First-principles data

Q: What does r2SCAN+rVV10 give for a surface N atom (bonded to 2 Al, and to Ta of the adsorbate; 0.3 Å above the adsorbate-free surface's top heavy atom) beside reacted TaCl5 (split into Cl4Ta (on Al and N) and Cl (on Al)) on clean (10$\bar{1}$0)-oriented AlN surface (coverage 1.08 per nm²) (remark: other products may be lower)?
A: The shortest bond length N-Al is 1.91 Å, the longest bond length N-Al is 1.99 Å and the bond length N-Ta (to the adsorbate) is 1.86 Å.